{"compound": "TiW2Al", "space_group": "P4/mmm", "method": "r2SCAN meta-GGA", "ΘD (elastic) [K]": 366.5}
{"compound": "ordered Sc0.5In0.25Al0.25N", "space_group": "R3m", "method": "GGA-PBEsol", "ΘD (elastic) [K]": 738.4}
{"compound": "B2NP", "space_group": "P-4m2", "method": "GGA-PBEsol", "ΘD (elastic) [K]": 1304}
{"compound": "AgCuRu", "space_group": "P3m1", "method": "GGA-PBEsol", "ΘD (elastic) [K]": 333.3}
{"compound": "B2NAs", "space_group": "P-4m2", "system": "(001) in-plane biaxial strain of +1%", "method": "GGA-PBEsol", "ΘD (elastic) [K]": 913.0}
{"compound": "NiIr3", "space_group": "P4/mmm", "method": "GGA-PBEsol", "ΘD (elastic) [K]": 437.6}
{"compound": "Ca2PCl", "space_group": "R-3m", "method": "GGA-PBEsol", "ΘD (elastic) [K]": 352.0}
{"compound": "CdZn2Se2Te", "space_group": "P3m1", "method": "GGA-PBEsol", "ΘD (elastic) [K]": 219.1}
{"compound": "Ca2SO", "space_group": "P4/mmm", "method": "GGA-PBEsol", "ΘD (elastic) [K]": 534.8}
{"compound": "wurtzite AlN", "method": "GGA-PBEsol", "ΘD (elastic) [K]": 915.6, "measured": "Debye temperature 1150 K (wurtzite)"}
{"compound": "BAlP2", "space_group": "P3m1", "method": "GGA-PBEsol", "ΘD (elastic) [K]": 685.8}
{"compound": "rock-salt ZnS", "method": "GGA-PBEsol", "ΘD (elastic) [K]": 417.9, "measured": "ZnS (phase not stated): Debye temperature 306 K (298 K, from elastic constants, from room-temperature elastic constants)"}
{"compound": "AlB2N3", "space_group": "I-4m2", "method": "PW91", "ΘD (elastic) [K]": 1365}
{"compound": "TaMoC2", "space_group": "P-6m2", "method": "r2SCAN meta-GGA", "ΘD (elastic) [K]": 607.8}
{"compound": "AgCuAl", "space_group": "F-43m", "method": "r2SCAN meta-GGA", "ΘD (elastic) [K]": 156.0}
{"compound": "zinc-blende CdS", "method": "Stillinger-Weber (force field)", "ΘD (elastic) [K]": 331.6, "measured": "CdS (wurtzite, P63mc): Debye temperature 215 K (calorimetric, low-temperature limit)"}